Simulation summary

According to r²SCAN with semicore states, a Zn atom (bonded to 5 O at 1.90 to 2.48 Å) in a-InGaZnO (In:Ga:Zn = 4:1:1) (defect-free, melt-quenched sample 4) (remark: such values missed their lab check; a learned potential made the glass) has a quadrupole coupling C_Q of ⁶⁷Zn of 40.2 MHz.

According to transition-state theory on r²SCAN+rVV10, the reaction Hf(NMe2)4 → Hf(NMe2)3* + NMe2* (Hf(NMe2)4 = tetrakis(dimethylamido)hafnium) at a full inhibitor layer of ethanol (bound by EtOH → C2H5O* + ½ H2; 5.9 per nm²) on bare Mo(110) surface (A = 1.54 nm², P = 10 Pa) (remark: not checked against measurements; a product has no bond to the surface, and might desorb; the product can fall back, so it assumes a further step that takes 1 s; with estimated vibrations) has a log10 of the net rate per site in s⁻¹, ignoring competing reactions (150 °C) of -35.9, a log10 of the net rate per site in s⁻¹, ignoring competing reactions (250 °C) of -32.7 and a log10 of the net rate per site in s⁻¹, ignoring competing reactions (350 °C) of -30.5.

According to HSE06 on r²SCAN geometries, an H atom (neighbours Zn at 1.59 Å (which has 3 O), Zn at 1.70 Å (3 O); nearest O at 2.48 and 2.75 Å) at an O vacancy holding one H (charge 0; as H on metal; the missing O was bonded to 3 In and 1 Zn; nearest metals Zn at 1.9 Å, In at 2.5 Å, Zn at 2.6 Å, In at 2.6 Å and In at 2.8 Å) in a-InGaZnO (In:Ga:Zn = 5:1:6) (remark: a learned potential made the glass; the structure isn't a minimum in HSE06; it may ionize in a larger cell; this form is never the stable one in HSE06) has a net s spin on the atom (in its PAW sphere) of 0.002 electrons.

At the PW6B95-D3(BJ)//ωB97X-D3(BJ) level, the gas-phase addition OsO4 + H2 → OsO2(OH)2 (remark: not checked against measurements) shows an activation enthalpy at 298 K (from separated reactants, singlet path) of 99.5 kJ/mol.

According to DFT (r2SCAN), an In atom (bonded to 6 O; 3.75 Å from the defect) at an O vacancy (charge +2; the missing O was bonded to 1 In and 3 Zn; nearest metals Zn at 1.9 Å, Zn at 2.1 Å, In at 2.2 Å, Zn at 2.5 Å and Zn at 3.6 Å) in a-InGaZnO (In:Ga:Zn = 1:1:4) (remark: not checked against measurements; a learned potential made the glass; without the cell's charged background, about 0.2 eV higher per unit of positive charge; with the core hole its sign may differ) has an initial-state In 1s binding-energy shift (relative to its element's mean in the defect-free film) of -0.05 eV and an initial-state In 1s binding-energy shift (relative to the same atom without the defect) of 0.25 eV.

According to HSE06-D3(BJ)//r²SCAN+rVV10, the reaction O-H* + SiMe3(NHSiMe3) → O-SiMe3* + SiMe3(NH2) (SiMe3(NHSiMe3) = hexamethyldisilazane) on methylated a-SiO2 (SiOCH model) with 2.8 Si-CH3 and 1.4 OH per nm² (1.45 nm² supercell) (remark: not checked against measurements; one patch of a glass that a learned potential made; the slab may have a lower form) has a reaction energy (from the separated reactants to the adsorbed products) of -1.43 eV, a reaction energy (from the separated reactants to the separated products) of -0.88 eV and a desorption energy of the gaseous product of 0.55 eV.

According to dielectric-dependent range-separated hybrid r²SCAN, Mo-site Y in free-standing 2H-MoS2 single layer (remark: such values missed their lab check) has a transition level above valence band (-1/-2) of 2.32 eV, a transition level below conduction band (-1/-2) of 0.44 eV and a transition level relative to the vacuum level (-1/-2) of -4.34 eV.

According to r²SCAN+rVV10, GeH4 on the bare p(2×2)-reconstructed Si(100) surface with buckled dimers (coverage 0.85 per nm², reacted: split into GeH3 (on Si) and H (on Si), 1 Ge-H bond opened) (remark: this method missed its lab check; other products may be lower) has a reactive adsorption energy from the gas (negative if exothermic) of -2.11 eV.

At the RPBE level, V on Si's site in MoSi2 (I4/mmm) (remark: not checked against measurements) shows a formation energy relative to that of V's most stable site (extreme Mo-rich limit, where a native defect costs no energy) of 0.00 eV, a formation energy relative to that of V's most stable site (extreme Si-rich limit, where a native defect costs no energy) of 6.31 eV and a formation energy relative to that of V's most stable site (chemical potentials midway between their two extremes) of 2.29 eV.

At the scalar-relativistic r²SCAN level, the isolated neutral Na–I diatomic system (lowest state found, E(AB) − E(A) − E(B)) (remark: not checked against measurements) shows an interaction energy (0.5 Å apart) of 1123.2 eV, an interaction energy (0.6 Å apart) of 656.7 eV, an interaction energy (0.7 Å apart) of 409.5 eV, an interaction energy (0.8 Å apart) of 255.5 eV, an interaction energy (0.9 Å apart) of 158.7 eV and an interaction energy (1 Å apart) of 100.3 eV.

According to r²SCAN+rVV10, gallium-doped wurtzite Al0.67Sc0.33N (16.7% of cation sites) ((0001) film, +1% biaxial strain, Al24Sc16Ga8N48 SQS cell, homogeneous polarization switching via the h-BN-like structure) has a spontaneous polarization (half the charge switched along c) of 106.0 μC/cm², a mean travel of the anions relative to the cations of 1.018 Å and an effective charge of an anion over its travel of -3.06 e.

According to scalar-relativistic r²SCAN, an isolated pair of neutral Kr and Os atoms (lowest electronic state found, classical scattering by the repulsive part of the potential, by centre-of-mass energy) (remark: not checked against measurements) has a momentum-transfer cross section (at 100 eV) of 4.97 Å², a momentum-transfer cross section (at 300 eV) of 3.23 Å², a momentum-transfer cross section (at 1000 eV) of 1.83 Å² and a momentum-transfer cross section (at 3000 eV) of 1.01 Å².

According to r²SCAN ΔSCF on r²SCAN+rVV10 geometries, a C atom (in C3H9Si; bonded to 3 H and Si; one of 3 alike) of the adsorbed product of the step O-H* + SiMe3(NMe2) → O-SiMe3* + HNMe2 on GaN(0001), with OH on three in four of the top Ga atoms and H2O on the rest (coverage 0.95 per nm²) (remark: its lab check passed, but had no case like this; the slab has an unscreened polarization field; the surface is metastable, as it has a lower form; the slab's own field lowers the top's lines by roughly 0.2 eV against the substrate's; the product may have lower forms) has a core-level C 1s binding energy (from the vacuum level of the adsorbate-free surface, calibrated to one measured line) of 288.77 eV.

According to harmonic transition-state theory on optB88-vdW//rev-vdW-DF2, the reaction Hhfac* → hfac* + H* on Cu(111) (Hhfac: hexafluoroacetylacetone (enol), hfac: hexafluoroacetylacetonate) (remark: the same calculation in rev-vdW-DF2 missed its lab check on barriers) has a log10 of the forward rate constant in s⁻¹ (200 °C) of 6.4, a log10 of the forward rate constant in s⁻¹ (300 °C) of 7.6, a log10 of the forward rate constant in s⁻¹ (400 °C) of 8.4, a log10 of the backward rate constant in s⁻¹ (300 °C, per site at unit coverages) of 5.8 and a log10 of the reaction probability per collision from the gas (300 °C) of -4.3.

At the PBEsol + Landauer transport level, the hcp-Ru (21-31) twin boundary (solute: C) (interstitial solute, 1.07×10¹⁴ atoms/cm²) (remark: the same calculation in r2SCAN missed its lab check on pure metals' clean boundaries; may not be converged) shows a specific resistance added to the clean boundary's of -0.041 fΩ m², a specific resistance of 0.726 fΩ m², a mean electron reflection probability of 52.3 % and a Landauer conductance per area of 0.7207 ×10¹⁵ S/m².

At the DFT (r2SCAN) level, a-SiOₓ, x = 1.75, with a single Zn interstitial (charge state +2, averaged over the lowest-energy site in each cell) (remark: this method missed its lab check; the glass is a bond-switching model) shows a distance from Zn to its nearest atom of 1.94 Å.